{"compound": "beta-Ga2O3", "space_group": "C2/m", "system": "interstitial C, net spin 1 μB at charge +3 and 0 μB at charge +2, in a metastable form at charge +2", "method": "DD-r2SCAN", "remark": "one charge is never the lowest (negative U); a lower electronic state was found; such values missed their lab check", "vertical emission energy if radiative (electron capture at charge +3) [eV]": 0.24, "vertical photoionization energy (electron release from charge +2) [eV]": 4.84}
{"compound": "Zr–N bond cleavage in ZrF₃-NHZr(OH)₃ (a cluster model of an oxidized zirconium nitride surface) by HF in aqueous solution", "system": "3 additional explicit waters, etchant concentration 1 mol/L, via initial coordination of the entering group to the metal", "method": "B3LYP-D4/C-PCM", "remark": "this method missed its lab check; the metal has fewer neighbors than in many solids, so may react far more easily than its film; the metal may hold too few waters; ωB97M-V's barriers on metals are below measured ones; forms with a further bridge, which can be much lower, were left out", "Gibbs energy rise at 25 °C (between the two points that set ωB97M-V's barrier) [kJ/mol]": 56.7}
{"compound": "an isolated pair of neutral Kr and Pt atoms", "system": "lowest electronic state found, spin-unrestricted", "method": "scalar-relativistic r2SCAN", "expectation value of S² (2.4 Å apart)": 0.00, "expectation value of S² (2.6 Å apart)": 2.00}
{"compound": "GaN", "space_group": "P6₃mc", "system": "Cu interstitial at a threading edge dislocation, Burgers vector 1/3⟨11-20⟩, line along [0001], glide plane (1-100), core structure: 5/7 ring, one defect per 10.4 Å of line", "method": "HSE06 on r2SCAN geometries", "remark": "not checked against measurements", "most stable charge state (at the core, Fermi level 51% of the way up the gap) [e]": 1, "most stable charge state (in the bulk, Fermi level 51% of the way up the gap) [e]": 1, "transition level above the bulk valence band (+1/0, at the core) [eV]": 1.65, "transition level above the bulk valence band (0/-1, at the core) [eV]": 2.14}
{"compound": "bare Ru(0001) surface", "system": "inhibitor layer of 3-hexyne (bound by hexyne → C6H9* + ½ H2), in-plane cell area 1.57 nm²", "method": "rev-vdW-DF2//r2SCAN+rVV10", "remark": "r2SCAN+rVV10 missed its lab check on layers' densities and losses", "saturation coverage (until sites run out or further molecules gain over 2.0 eV less than the first) [molecules per nm²]": 3.2}
{"compound": "EtOH adsorbed on a free monolayer of WSe2", "system": "0.66 intact molecules per nm²", "method": "rev-vdW-DF2//r2SCAN+rVV10", "remark": "not checked against measurements", "adsorption energy (negative if bound) [eV]": -0.26}
{"compound": "Cu", "space_group": "Fm3̄m", "system": "interstitial-substitutional B-Cl pair (Cl on the Cu site), 108-atom host supercell, defects separated by 3.39 Å, no host atom adjacent to both, 6 copper atoms next to the boron", "method": "DFT (r2SCAN)", "remark": "not checked against measurements; the lone B has another site of nearly the same energy", "binding energy (positive if they attract) [eV]": 0.144}
{"compound": "amorphous Al₂O₃ with 7.2 OH/nm²", "system": "reaction [C4H12NSi]* + Mo(C6H6)2 → [C4H12NSi]Mo(C6H6)* + C6H6 at a full inhibitor layer of bis(dimethylamino)dimethylsilane (bound by SiMe2(NMe2)2 + H* → SiC4H12N* + C2H7N; 1.8 per nm²), less one molecule per cell,, in-plane cell area 1.11 nm²", "method": "optB88-vdW//r2SCAN+rVV10", "remark": "not checked against measurements; a structure isn't fully relaxed; an unconfirmed saddle; one patch of a glass that a learned potential made; the slab has a lower form", "transition-state energy (relative to the separated reactants) [eV]": 1.70}